First-principles data

monoclinic hafnium dioxide, Ba at the Hf position adjacent to a Cu interstitial defect, charge 0, spin 1/2, about C1 symmetry, nucleus: Ba with 7 O at 2.35 to 2.62 Å, part of the defect, 3.13 Å from the atom with the most spin / HSE06 (remark: the isotropic part lacks core polarization) / isotropic ¹³⁷Ba hyperfine coupling a: -3.50 MHz / anisotropic ¹³⁷Ba hyperfine parameter b (A∥ = a + 2b): 0.27 MHz